Relaxed structures from a DFT study of the reaction O-H* + O-AlBr2* → (O)2AlBr* + HBr (later ligand exchange; following O-H* + AlBr3 → O-AlBr2* + HBr; the grafted Al is bonded to one O and one OH of the surface) on amorphous SiO2 with 4.1 OH per nm²

They can include metastable forms and reference structures, such as a clean host or a free molecule. Learned potentials proposed many of the starting structures, and made any amorphous part.

A slab (AlBr2H11O60Si29), relaxed in r2SCAN+rVV10 with the first 34 atoms held:
103
Lattice="12.0481 0 0 -0.1842 12.0409 0 0 0 25" pbc="T T F"
H 6.495 8.504 6
H 1.397 2.37 6.221
H 5.891 4.253 6.189
H 11.44 11.547 6.235
O 0.269 11.591 6.618
O 0.771 2.226 6.933
O 8.161 3.645 7.092
H 10.633 4.226 7.212
Si 6.606 3.958 7.436
Si 6.571 8.685 7.449
Si 0.771 0.764 7.654
O 7.192 10.182 7.744
H 2.94 4.14 7.884
Si 9.444 3.98 8.027
O 5.941 2.668 8.148
O 7.549 7.546 8.092
O 5.076 8.57 8.086
O 2.237 0.405 8.21
O 6.488 5.182 8.481
O 9.145 0.083 8.704
O 11.695 0.874 8.784
O 9.067 5.368 8.81
O 3.884 10.753 8.875
O 9.703 2.679 8.951
Si 7.654 6.183 8.968
Si 7.948 10.878 9.001
Si 3.326 0.06 9.347
Si 10.2 1.178 9.301
Si 4.285 9.267 9.312
O 8.806 9.659 9.647
O 2.968 8.441 9.835
O 6.863 11.426 10.101
O 5.329 9.28 10.562
O 2.308 11.819 10.685
Si 2.997 4.288 9.329
O 2.996 5.885 9.445
O 4.477 1.164 9.663
Si 5.362 2.522 9.677
O 4.372 3.748 9.985
O 1.791 3.575 10.149
O 7.32 6.442 10.528
Si 2.852 7.013 10.561
O 10.299 1.07 10.905
O 6.5 2.656 10.858
Si 9.224 9.5 11.209
O 1.41 6.787 11.263
O 4.152 7.009 11.548
O 10.714 10.006 11.478
O 11.723 3.211 11.563
Si 1.292 3.287 11.671
O 9.006 7.992 11.723
Si 7.088 11.465 11.706
O 9.027 3.159 11.787
Si 10.432 2.323 11.934
Si 7.654 7.127 11.939
Si 4.945 8.396 11.903
Si 2.021 0.273 12.15
O 7.847 0.862 12.112
Si 7.587 2.445 12.052
O 8.226 10.404 12.097
O 1.974 1.907 12.221
O 0.336 11.795 12.371
O 6.399 8.007 12.491
O 1.671 4.562 12.623
Si 1.154 6.109 12.72
O 5.845 11.174 12.694
O 3.912 9.212 12.83
Si 11.457 10.56 12.805
O 7.966 6.069 13.118
O 11.669 6.168 13.262
O 0.257 9.292 13.321
O 2.759 11.588 13.274
O 10.653 1.782 13.426
O 7.222 2.801 13.623
O 1.938 7.131 13.72
O 10.409 11.178 13.897
Si 3.33 10.222 13.959
Si 5.924 11.18 14.344
Si 1.137 8.41 14.366
Si 10.307 0.632 14.509
H 7.637 4.272 14.637
Si 8.199 6.417 14.689
H 8.029 10.499 14.671
O 6.175 0.671 14.806
O 8.731 0.818 14.834
Si 11.28 6.429 14.842
Si 7.379 1.724 14.908
O 2.25 9.451 14.892
O 7.13 10.225 14.885
O 4.56 10.583 14.926
O 9.719 6.827 14.971
H 7.149 8.379 15.225
O 7.918 4.901 15.347
O 7.16 7.415 15.356
O 0.081 7.725 15.385
O 11.653 5.066 15.597
O 11.218 0.761 15.826
O 7.28 2.554 16.243
H 11.052 1.486 16.437
H 11.221 4.801 16.422
Al 7.762 4.01 16.994
Br 9.856 3.722 17.922
Br 6.343 5.147 18.294

A slab (AlBr2H11O60Si29), relaxed in r2SCAN+rVV10 with the first 34 atoms held:
103
Lattice="12.0481 0 0 -0.1842 12.0409 0 0 0 25" pbc="T T F"
H 6.495 8.504 6
H 1.397 2.37 6.221
H 5.891 4.253 6.189
H 11.44 11.547 6.235
O 0.269 11.591 6.618
O 0.771 2.226 6.933
O 8.161 3.645 7.092
H 10.633 4.226 7.212
Si 6.606 3.958 7.436
Si 6.571 8.685 7.449
Si 0.771 0.764 7.654
O 7.192 10.182 7.744
H 2.94 4.14 7.884
Si 9.444 3.98 8.027
O 5.941 2.668 8.148
O 7.549 7.546 8.092
O 5.076 8.57 8.086
O 2.237 0.405 8.21
O 6.488 5.182 8.481
O 9.145 0.083 8.704
O 11.695 0.874 8.784
O 9.067 5.368 8.81
O 3.884 10.753 8.875
O 9.703 2.679 8.951
Si 7.654 6.183 8.968
Si 7.948 10.878 9.001
Si 3.326 0.06 9.347
Si 10.2 1.178 9.301
Si 4.285 9.267 9.312
O 8.806 9.659 9.647
O 2.968 8.441 9.835
O 6.863 11.426 10.101
O 5.329 9.28 10.562
O 2.308 11.819 10.685
Si 3.014 4.294 9.329
O 3.03 5.892 9.444
O 4.472 1.162 9.658
Si 5.364 2.513 9.667
O 4.38 3.741 9.989
O 1.8 3.611 10.16
O 7.319 6.41 10.54
Si 2.861 7.015 10.559
O 6.532 2.623 10.797
O 10.338 1.088 10.903
Si 9.198 9.477 11.217
O 1.413 6.783 11.251
O 11.72 3.263 11.547
O 10.679 9.998 11.521
O 4.139 7.024 11.57
Si 1.286 3.312 11.671
O 8.993 7.96 11.713
Si 7.101 11.486 11.705
O 9.035 3.176 11.778
Si 10.443 2.352 11.923
Si 4.952 8.404 11.909
Si 7.598 2.437 12.008
Si 7.646 7.089 11.96
Si 2.01 0.285 12.142
O 7.941 0.861 12.053
O 8.179 10.363 12.103
O 1.949 1.919 12.212
O 0.333 11.788 12.376
O 6.399 7.995 12.494
O 1.659 4.581 12.648
Si 1.167 6.135 12.718
O 5.855 11.286 12.714
O 3.949 9.251 12.841
Si 11.414 10.594 12.833
O 7.932 6.066 13.188
O 11.682 6.21 13.273
O 2.766 11.623 13.267
O 10.707 1.828 13.416
O 0.208 9.33 13.395
O 7.102 2.788 13.506
O 1.947 7.182 13.698
O 10.359 11.251 13.896
Si 3.369 10.277 13.954
Si 1.176 8.465 14.37
Si 5.946 11.273 14.367
Si 10.275 0.716 14.51
H 8.029 10.456 14.56
Si 8.25 6.546 14.709
O 9.709 7.26 14.698
O 8.717 1 14.822
Si 11.201 6.656 14.768
O 6.19 0.739 14.89
Si 7.333 1.877 14.862
O 2.288 9.498 14.887
O 7.135 10.276 14.873
O 4.579 10.655 14.933
H 7.022 8.371 15.232
O 7.126 7.42 15.409
O 0.161 7.746 15.428
O 11.112 5.271 15.641
H 9.508 5.023 15.686
O 8.512 5.183 15.657
O 11.17 0.816 15.843
O 7.214 2.79 16.139
H 10.916 1.464 16.511
H 11.389 5.195 16.561
Al 7.806 4.109 17.025
Br 9.788 3.502 18.069
Br 6.358 5.289 18.258

A slab (AlBr2H11O60Si29), relaxed in r2SCAN+rVV10 with the first 34 atoms held:
103
Lattice="12.0481 0 0 -0.1842 12.0409 0 0 0 25" pbc="T T F"
H 6.495 8.504 6
H 1.397 2.37 6.221
H 5.891 4.253 6.189
H 11.44 11.547 6.235
O 0.269 11.591 6.618
O 0.771 2.226 6.933
O 8.161 3.645 7.092
H 10.633 4.226 7.212
Si 6.606 3.958 7.436
Si 6.571 8.685 7.449
Si 0.771 0.764 7.654
O 7.192 10.182 7.744
H 2.94 4.14 7.884
Si 9.444 3.98 8.027
O 5.941 2.668 8.148
O 7.549 7.546 8.092
O 5.076 8.57 8.086
O 2.237 0.405 8.21
O 6.488 5.182 8.481
O 9.145 0.083 8.704
O 11.695 0.874 8.784
O 9.067 5.368 8.81
O 3.884 10.753 8.875
O 9.703 2.679 8.951
Si 7.654 6.183 8.968
Si 7.948 10.878 9.001
Si 3.326 0.06 9.347
Si 10.2 1.178 9.301
Si 4.285 9.267 9.312
O 8.806 9.659 9.647
O 2.968 8.441 9.835
O 6.863 11.426 10.101
O 5.329 9.28 10.562
O 2.308 11.819 10.685
Si 3.013 4.294 9.329
O 3.029 5.892 9.444
O 4.472 1.162 9.658
Si 5.364 2.513 9.667
O 4.379 3.742 9.989
O 1.8 3.611 10.16
O 7.32 6.41 10.54
Si 2.861 7.016 10.559
O 6.531 2.623 10.797
O 10.338 1.088 10.904
Si 9.198 9.477 11.217
O 1.412 6.785 11.251
O 11.719 3.264 11.547
O 10.68 9.999 11.52
O 4.139 7.024 11.57
Si 1.285 3.313 11.671
O 8.994 7.96 11.713
Si 7.101 11.485 11.705
O 9.035 3.176 11.775
Si 10.442 2.353 11.922
Si 4.953 8.403 11.909
Si 7.598 2.437 12.008
Si 7.647 7.089 11.96
Si 2.01 0.285 12.142
O 7.94 0.861 12.054
O 8.179 10.362 12.103
O 1.948 1.92 12.211
O 0.334 11.789 12.377
O 6.399 7.994 12.495
O 1.658 4.583 12.648
Si 1.167 6.137 12.718
O 5.856 11.284 12.715
O 3.949 9.251 12.84
Si 11.413 10.596 12.833
O 7.933 6.064 13.188
O 11.681 6.213 13.273
O 2.767 11.624 13.266
O 10.705 1.831 13.416
O 0.208 9.332 13.395
O 7.103 2.789 13.505
O 1.947 7.184 13.699
O 10.357 11.252 13.895
Si 3.37 10.278 13.954
Si 1.176 8.468 14.369
Si 5.947 11.273 14.367
Si 10.275 0.717 14.51
H 8.033 10.465 14.579
Si 8.252 6.539 14.71
O 9.708 7.26 14.698
O 8.716 1.002 14.825
Si 11.201 6.66 14.767
O 6.189 0.74 14.888
Si 7.331 1.879 14.862
O 2.288 9.5 14.886
O 7.135 10.277 14.876
O 4.58 10.654 14.933
H 7.017 8.357 15.236
O 7.123 7.407 15.413
O 0.161 7.749 15.428
O 11.111 5.276 15.643
H 9.521 5.026 15.691
O 8.521 5.177 15.656
O 11.172 0.816 15.842
O 7.206 2.793 16.138
H 10.919 1.465 16.509
H 11.415 5.192 16.553
Al 7.821 4.1 17.025
Br 9.808 3.467 18.047
Br 6.405 5.287 18.287

A slab (AlBr2H11O60Si29), relaxed in r2SCAN+rVV10 with the first 34 atoms held:
103
Lattice="12.0481 0 0 -0.1842 12.0409 0 0 0 25" pbc="T T F"
H 6.495 8.504 6
H 1.397 2.37 6.221
H 5.891 4.253 6.189
H 11.44 11.547 6.236
O 0.269 11.59 6.618
O 0.771 2.226 6.933
O 8.161 3.645 7.092
H 10.634 4.226 7.212
Si 6.606 3.958 7.436
Si 6.571 8.685 7.449
Si 0.771 0.764 7.654
O 7.192 10.182 7.744
H 2.94 4.14 7.884
Si 9.444 3.98 8.027
O 5.941 2.668 8.148
O 7.549 7.546 8.092
O 5.076 8.57 8.086
O 2.237 0.405 8.21
O 6.488 5.182 8.481
O 9.145 0.083 8.704
O 11.695 0.874 8.784
O 9.067 5.368 8.81
O 3.884 10.753 8.875
O 9.703 2.679 8.951
Si 7.654 6.183 8.968
Si 7.948 10.878 9
Si 3.326 0.06 9.346
Si 10.2 1.178 9.301
Si 4.285 9.267 9.312
O 8.806 9.659 9.647
O 2.968 8.441 9.835
O 6.863 11.426 10.101
O 5.329 9.28 10.562
O 2.308 11.819 10.685
Si 3.012 4.302 9.331
O 3.01 5.897 9.465
O 4.471 1.164 9.659
Si 5.358 2.517 9.662
O 4.384 3.751 9.987
O 1.808 3.599 10.156
O 7.326 6.405 10.541
Si 2.841 7.024 10.581
O 6.534 2.623 10.789
O 10.344 1.094 10.902
Si 9.2 9.472 11.215
O 1.401 6.789 11.289
O 11.737 3.276 11.546
O 10.683 9.997 11.497
O 4.129 7.035 11.583
O 9.051 3.187 11.748
Si 1.306 3.323 11.675
O 8.995 7.958 11.718
Si 7.109 11.49 11.703
Si 10.461 2.366 11.909
Si 4.958 8.405 11.914
Si 7.622 2.444 11.972
Si 7.653 7.077 11.966
Si 2.011 0.293 12.139
O 7.954 0.867 12.058
O 8.18 10.362 12.102
O 1.962 1.926 12.213
O 0.326 11.811 12.362
O 6.406 7.988 12.489
O 1.696 4.584 12.647
O 5.866 11.322 12.722
Si 1.175 6.132 12.767
Si 11.43 10.591 12.804
O 3.984 9.272 12.858
O 7.937 6.043 13.186
O 0.255 9.35 13.346
O 2.767 11.633 13.262
O 10.703 1.843 13.405
O 11.719 6.149 13.381
O 7.142 2.803 13.484
O 1.967 7.199 13.717
O 10.35 11.242 13.853
Si 3.372 10.292 13.96
Si 1.175 8.481 14.371
Si 5.956 11.285 14.37
Si 10.334 0.702 14.488
H 8.031 10.425 14.517
Si 8.262 6.524 14.712
O 9.715 7.222 14.733
Si 7.399 1.867 14.795
O 6.248 0.756 14.913
O 8.783 1.025 14.873
Si 11.223 6.614 14.885
O 2.293 9.518 14.888
O 7.143 10.289 14.871
O 4.577 10.707 14.94
H 7.042 8.368 15.214
O 7.113 7.412 15.369
O 0.145 7.817 15.422
H 7.83 4.382 15.72
O 8.457 5.172 15.693
O 11.292 0.75 15.773
O 11.185 5.389 15.904
O 7.267 2.944 16.019
H 11.166 1.463 16.412
H 7.698 2.701 16.855
Al 9.862 5.11 16.964
Br 9.871 3.002 17.896
Br 9.416 6.722 18.47

A slab (AlBrH10O60Si29), relaxed in r2SCAN+rVV10 with the first 34 atoms held:
101
Lattice="12.0481 0 0 -0.1842 12.0409 0 0 0 25" pbc="T T F"
H 6.495 8.504 6
H 1.397 2.37 6.221
H 5.891 4.253 6.189
H 11.44 11.547 6.236
O 0.269 11.59 6.618
O 0.771 2.226 6.933
O 8.161 3.645 7.092
H 10.634 4.226 7.212
Si 6.606 3.958 7.436
Si 6.571 8.685 7.449
Si 0.771 0.764 7.654
O 7.192 10.182 7.744
H 2.94 4.14 7.884
Si 9.444 3.98 8.027
O 5.941 2.668 8.148
O 7.549 7.546 8.092
O 5.076 8.57 8.086
O 2.237 0.405 8.21
O 6.488 5.182 8.481
O 9.145 0.083 8.704
O 11.695 0.874 8.784
O 9.067 5.368 8.81
O 3.884 10.753 8.875
O 9.703 2.679 8.951
Si 7.654 6.183 8.968
Si 7.948 10.878 9
Si 3.326 0.06 9.346
Si 10.2 1.178 9.301
Si 4.285 9.267 9.312
O 8.806 9.659 9.647
O 2.968 8.441 9.835
O 6.863 11.426 10.101
O 5.329 9.28 10.562
O 2.308 11.819 10.685
Si 3.027 4.303 9.317
O 3.064 5.899 9.421
O 4.464 1.162 9.649
Si 5.349 2.511 9.651
O 4.383 3.746 9.99
O 1.809 3.603 10.12
O 7.332 6.44 10.527
Si 2.861 7.01 10.543
O 6.521 2.589 10.761
O 10.335 1.128 10.9
O 1.392 6.754 11.18
Si 9.127 9.497 11.256
O 11.713 3.342 11.456
Si 1.285 3.331 11.629
O 4.126 7.022 11.571
O 8.979 3.231 11.687
O 10.535 10.135 11.684
Si 7.041 11.529 11.708
Si 10.412 2.468 11.813
O 8.99 7.977 11.759
Si 4.979 8.377 11.918
Si 7.573 2.454 11.974
Si 7.687 7.026 11.985
Si 1.976 0.284 12.129
O 7.954 0.879 12.061
O 8.036 10.329 12.125
O 1.906 1.923 12.187
O 0.287 11.824 12.375
O 6.403 7.891 12.531
O 1.689 4.587 12.601
Si 1.142 6.132 12.661
O 5.768 11.413 12.692
O 4.016 9.241 12.882
O 8.043 5.871 13.044
Si 11.348 10.708 12.959
O 11.677 6.14 13.234
O 2.698 11.579 13.248
O 10.66 1.988 13.321
O 7.004 2.849 13.431
O 1.886 7.246 13.596
O 0.067 9.423 13.556
Si 3.335 10.253 13.957
H 7.711 10.158 14.141
O 10.428 11.505 14.1
Si 10.149 0.986 14.445
Si 1.079 8.442 14.382
Si 5.867 11.382 14.354
Si 8.578 5.564 14.555
O 8.618 1.176 14.836
Si 7.198 2.025 14.842
O 9.21 4.101 14.805
Si 11.327 6.32 14.847
O 7.117 10.477 14.828
O 6.098 0.847 14.894
O 9.737 6.662 14.909
O 2.247 9.453 14.866
O 4.501 10.752 14.935
O 0.129 7.613 15.406
O 11.678 4.95 15.607
O 7.327 5.663 15.596
H 6.709 6.396 15.556
O 10.96 1.808 15.714
Al 10.503 3.722 15.921
O 6.947 2.918 16.137
H 7.065 3.878 16.11
H 10.866 1.471 16.621
Br 10.009 3.478 18.127

A slab (AlBrH10O60Si29), relaxed in r2SCAN+rVV10 with the first 34 atoms held:
101
Lattice="12.0481 0 0 -0.1842 12.0409 0 0 0 25" pbc="T T F"
H 6.495 8.504 6
H 1.397 2.37 6.221
H 5.891 4.253 6.189
H 11.44 11.547 6.236
O 0.269 11.59 6.618
O 0.771 2.226 6.933
O 8.161 3.645 7.092
H 10.634 4.226 7.212
Si 6.606 3.958 7.436
Si 6.571 8.685 7.449
Si 0.771 0.764 7.654
O 7.192 10.182 7.744
H 2.94 4.14 7.884
Si 9.444 3.98 8.027
O 5.941 2.668 8.148
O 7.549 7.546 8.092
O 5.076 8.57 8.086
O 2.237 0.405 8.21
O 6.488 5.182 8.481
O 9.145 0.083 8.704
O 11.695 0.874 8.784
O 9.067 5.368 8.81
O 3.884 10.753 8.875
O 9.703 2.679 8.951
Si 7.654 6.183 8.968
Si 7.948 10.878 9
Si 3.326 0.06 9.346
Si 10.2 1.178 9.301
Si 4.285 9.267 9.312
O 8.806 9.659 9.647
O 2.968 8.441 9.835
O 6.863 11.426 10.101
O 5.329 9.28 10.562
O 2.308 11.819 10.685
Si 3.012 4.305 9.313
O 3.043 5.902 9.41
Si 5.337 2.52 9.648
O 4.462 1.165 9.651
O 4.371 3.754 9.983
O 1.8 3.598 10.116
O 7.344 6.426 10.535
Si 2.849 7.009 10.538
O 6.495 2.621 10.774
O 10.324 1.122 10.897
O 1.38 6.749 11.175
Si 9.14 9.522 11.265
O 11.71 3.329 11.454
Si 1.281 3.325 11.628
O 4.122 7.011 11.558
O 8.969 3.241 11.659
O 9.001 7.99 11.742
O 10.527 10.17 11.744
Si 7.038 11.514 11.709
Si 10.401 2.46 11.81
Si 4.971 8.367 11.907
O 7.921 0.883 12.04
Si 7.575 2.457 11.951
Si 7.696 7.053 11.976
Si 1.988 0.283 12.136
O 8.035 10.332 12.122
O 1.916 1.923 12.185
O 0.312 11.811 12.402
O 6.396 7.888 12.524
O 1.697 4.585 12.592
Si 1.146 6.129 12.661
O 5.778 11.386 12.716
O 3.998 9.228 12.861
Si 11.342 10.743 13.031
O 8.07 5.936 13.087
O 2.735 11.587 13.248
O 10.585 2.009 13.315
O 11.695 6.107 13.272
O 7.045 2.826 13.448
O 1.883 7.265 13.574
O 0.027 9.42 13.615
Si 3.329 10.236 13.944
O 10.502 11.578 14.191
Si 1.075 8.441 14.391
Si 5.859 11.317 14.369
Si 10.229 1.085 14.577
Si 8.497 5.881 14.653
H 7.979 10.66 14.698
O 8.605 1.038 14.781
Si 7.221 1.877 14.762
O 6.046 0.805 14.898
Si 11.354 6.314 14.88
O 9.797 6.787 14.913
O 2.243 9.455 14.862
O 7.075 10.409 14.909
O 4.51 10.67 14.941
O 8.972 4.344 15.153
H 6.645 6.922 15.388
O 0.197 7.57 15.445
H 8.162 3.888 15.582
O 11.572 4.931 15.647
O 7.252 6.214 15.612
O 10.812 1.958 15.79
O 7.114 2.936 16.011
Al 10.511 3.654 16.127
H 7.292 2.656 16.917
Br 9.692 3.776 18.255

A slab (AlBrH10O60Si29), relaxed in r2SCAN+rVV10 with the first 34 atoms held:
101
Lattice="12.0481 0 0 -0.1842 12.0409 0 0 0 25" pbc="T T F"
H 6.495 8.504 6
H 1.397 2.37 6.221
H 5.891 4.253 6.189
H 11.44 11.547 6.236
O 0.269 11.59 6.618
O 0.771 2.226 6.933
O 8.161 3.645 7.092
H 10.634 4.226 7.212
Si 6.606 3.958 7.436
Si 6.571 8.685 7.449
Si 0.771 0.764 7.654
O 7.192 10.182 7.744
H 2.94 4.14 7.884
Si 9.444 3.98 8.027
O 5.941 2.668 8.148
O 7.549 7.546 8.092
O 5.076 8.57 8.086
O 2.237 0.405 8.21
O 6.488 5.182 8.481
O 9.145 0.083 8.704
O 11.695 0.874 8.784
O 9.067 5.368 8.81
O 3.884 10.753 8.875
O 9.703 2.679 8.951
Si 7.654 6.183 8.968
Si 7.948 10.878 9
Si 3.326 0.06 9.346
Si 10.2 1.178 9.301
Si 4.285 9.267 9.312
O 8.806 9.659 9.647
O 2.968 8.441 9.835
O 6.863 11.426 10.101
O 5.329 9.28 10.562
O 2.308 11.819 10.685
Si 3.027 4.304 9.317
O 3.057 5.9 9.424
O 4.461 1.164 9.65
Si 5.347 2.511 9.651
O 4.384 3.748 9.989
O 1.811 3.599 10.122
O 7.325 6.444 10.523
Si 2.863 7.012 10.548
O 6.513 2.582 10.771
O 10.333 1.126 10.899
O 1.397 6.755 11.193
Si 9.124 9.493 11.255
O 11.711 3.342 11.456
Si 1.285 3.329 11.629
O 4.132 7.021 11.569
O 8.974 3.225 11.68
O 9.001 7.969 11.748
O 10.532 10.135 11.685
Si 7.045 11.516 11.714
Si 10.409 2.469 11.805
Si 4.99 8.372 11.918
Si 7.571 2.448 11.975
Si 7.698 7.02 11.982
Si 1.975 0.281 12.128
O 7.95 0.873 12.082
O 8.029 10.314 12.115
O 1.902 1.921 12.19
O 0.287 11.82 12.373
O 6.419 7.898 12.529
O 1.689 4.581 12.605
Si 1.145 6.128 12.672
O 5.764 11.411 12.696
O 4.024 9.236 12.883
O 8.077 5.856 13.016
Si 11.352 10.698 12.956
O 11.682 6.129 13.25
O 2.697 11.575 13.246
O 10.655 1.986 13.315
O 7.016 2.85 13.441
O 0.076 9.415 13.549
O 1.89 7.238 13.61
Si 3.337 10.248 13.951
O 10.452 11.501 14.113
Si 10.175 0.977 14.441
Si 1.083 8.438 14.386
Si 5.864 11.404 14.355
H 7.383 9.766 14.453
Si 8.558 5.565 14.553
O 9.228 4.096 14.747
Si 7.235 2.022 14.836
O 6.109 0.872 14.891
O 8.658 1.199 14.889
Si 11.316 6.327 14.856
O 9.729 6.657 14.917
O 2.251 9.453 14.866
O 7.17 10.607 14.866
O 4.502 10.762 14.928
O 0.123 7.619 15.412
O 7.308 5.804 15.545
O 11.677 4.962 15.639
O 11.017 1.817 15.692
H 6.848 5.001 15.819
Al 10.511 3.717 15.851
O 6.981 2.985 16.107
H 10.957 1.465 16.593
H 7.677 3.07 16.775
Br 9.782 3.436 18.022

A slab (AlBrH10O60Si29), relaxed in r2SCAN+rVV10 with the first 34 atoms held:
101
Lattice="12.0481 0 0 -0.1842 12.0409 0 0 0 25" pbc="T T F"
H 6.495 8.504 6
H 1.397 2.37 6.221
H 5.891 4.253 6.189
H 11.44 11.547 6.236
O 0.269 11.59 6.618
O 0.771 2.226 6.933
O 8.161 3.645 7.092
H 10.634 4.226 7.212
Si 6.606 3.958 7.436
Si 6.571 8.685 7.449
Si 0.771 0.764 7.654
O 7.192 10.182 7.744
H 2.94 4.14 7.884
Si 9.444 3.98 8.027
O 5.941 2.668 8.148
O 7.549 7.546 8.092
O 5.076 8.57 8.086
O 2.237 0.405 8.21
O 6.488 5.182 8.481
O 9.145 0.083 8.704
O 11.695 0.874 8.784
O 9.067 5.368 8.81
O 3.884 10.753 8.875
O 9.703 2.679 8.951
Si 7.654 6.183 8.968
Si 7.948 10.878 9
Si 3.326 0.06 9.346
Si 10.2 1.178 9.301
Si 4.285 9.267 9.312
O 8.806 9.659 9.647
O 2.968 8.441 9.835
O 6.863 11.426 10.101
O 5.329 9.28 10.562
O 2.308 11.819 10.685
Si 3.019 4.293 9.332
O 3.034 5.888 9.483
O 4.476 1.163 9.665
Si 5.366 2.516 9.662
O 4.387 3.745 9.99
O 1.82 3.567 10.149
O 7.317 6.373 10.548
Si 2.845 7.025 10.583
O 6.557 2.666 10.762
O 10.402 1.095 10.894
Si 9.18 9.47 11.221
O 1.399 6.779 11.269
O 10.687 9.915 11.518
O 11.75 3.281 11.558
O 4.105 7.072 11.618
Si 1.314 3.292 11.667
O 8.977 7.948 11.693
Si 7.129 11.537 11.714
O 9.103 3.207 11.758
O 8.056 0.899 11.88
Si 10.49 2.351 11.915
Si 7.663 2.454 11.922
Si 4.956 8.431 11.928
Si 7.636 7.084 11.952
Si 1.987 0.253 12.136
O 8.161 10.366 12.108
O 1.928 1.885 12.226
O 0.327 11.706 12.31
O 6.406 8.01 12.465
O 1.716 4.553 12.629
Si 1.167 6.089 12.726
Si 11.484 10.47 12.806
O 5.932 11.554 12.821
O 4.077 9.324 12.934
O 7.899 6.144 13.257
O 11.682 6.122 13.262
O 2.698 11.586 13.283
O 10.76 1.779 13.4
O 7.168 2.735 13.431
O 0.286 9.225 13.382
O 1.988 7.093 13.715
O 10.488 11.124 13.909
Si 3.368 10.301 14.017
Si 10.357 0.591 14.425
Si 1.19 8.34 14.411
Si 5.923 11.548 14.483
O 8.747 0.7 14.561
Si 8.192 6.859 14.695
O 9.713 7.378 14.669
Si 7.659 1.917 14.769
Si 11.089 6.492 14.753
O 2.322 9.407 14.907
H 7.951 10.832 14.949
O 7.051 10.486 15.014
O 4.515 10.928 14.966
O 6.349 0.987 15.125
H 7.058 8.837 15.091
O 7.105 7.867 15.254
O 0.146 7.547 15.402
O 10.668 5.121 15.483
O 8.358 2.961 15.749
O 11.141 0.739 15.825
O 8.071 5.647 15.878
Al 9.321 4.319 16.253
H 7.258 5.702 16.395
H 10.922 1.434 16.45
Br 9.71 4.081 18.467

A slab (AlBrH10O60Si29), relaxed in r2SCAN+rVV10 with the first 34 atoms held:
101
Lattice="12.0481 0 0 -0.1842 12.0409 0 0 0 25" pbc="T T F"
H 6.495 8.504 6
H 1.397 2.37 6.221
H 5.891 4.253 6.189
H 11.44 11.547 6.236
O 0.269 11.59 6.618
O 0.771 2.226 6.933
O 8.161 3.645 7.092
H 10.634 4.226 7.212
Si 6.606 3.958 7.436
Si 6.571 8.685 7.449
Si 0.771 0.764 7.654
O 7.192 10.182 7.744
H 2.94 4.14 7.884
Si 9.444 3.98 8.027
O 5.941 2.668 8.148
O 7.549 7.546 8.092
O 5.076 8.57 8.086
O 2.237 0.405 8.21
O 6.488 5.182 8.481
O 9.145 0.083 8.704
O 11.695 0.874 8.784
O 9.067 5.368 8.81
O 3.884 10.753 8.875
O 9.703 2.679 8.951
Si 7.654 6.183 8.968
Si 7.948 10.878 9
Si 3.326 0.06 9.346
Si 10.2 1.178 9.301
Si 4.285 9.267 9.312
O 8.806 9.659 9.647
O 2.968 8.441 9.835
O 6.863 11.426 10.101
O 5.329 9.28 10.562
O 2.308 11.819 10.685
Si 3.012 4.297 9.33
O 3.008 5.893 9.463
O 4.47 1.165 9.662
Si 5.362 2.518 9.665
O 4.382 3.749 9.987
O 1.807 3.589 10.155
O 7.327 6.406 10.542
Si 2.847 7.022 10.577
O 6.533 2.635 10.795
O 10.356 1.092 10.901
Si 9.191 9.471 11.219
O 1.407 6.786 11.286
O 10.679 9.991 11.505
O 11.737 3.271 11.558
O 4.132 7.033 11.581
Si 1.305 3.313 11.673
O 8.996 7.957 11.711
Si 7.109 11.496 11.706
O 9.055 3.187 11.762
Si 10.459 2.359 11.911
Si 4.961 8.403 11.912
O 7.972 0.872 12.016
Si 7.62 2.444 11.981
Si 7.654 7.077 11.972
Si 2.01 0.284 12.137
O 8.179 10.367 12.106
O 1.955 1.916 12.222
O 0.331 11.789 12.359
O 6.409 8.002 12.483
O 1.699 4.572 12.645
O 5.868 11.359 12.736
Si 1.179 6.119 12.755
Si 11.448 10.56 12.803
O 3.981 9.269 12.856
O 7.925 6.064 13.2
O 11.714 6.147 13.346
O 0.273 9.312 13.335
O 2.75 11.623 13.273
O 10.711 1.818 13.406
O 7.145 2.772 13.496
O 1.978 7.165 13.722
O 10.425 11.209 13.907
Si 3.369 10.28 13.96
Si 1.184 8.444 14.369
Si 5.938 11.328 14.389
Si 10.31 0.678 14.477
Si 8.233 6.556 14.74
O 9.708 7.268 14.692
H 8.024 10.561 14.665
O 8.739 0.885 14.772
Si 7.424 1.853 14.826
Si 11.182 6.614 14.834
O 2.29 9.497 14.89
O 7.118 10.326 14.894
O 4.561 10.719 14.94
O 6.219 0.788 14.956
H 7.073 8.48 15.111
O 7.125 7.539 15.342
O 0.145 7.769 15.413
O 8.334 5.273 15.729
O 11.117 5.347 15.826
O 11.071 0.939 15.876
H 7.359 3.761 15.949
H 11.985 0.684 16.002
O 7.536 2.819 16.104
Al 9.721 4.717 16.562
Br 9.814 3.746 18.539
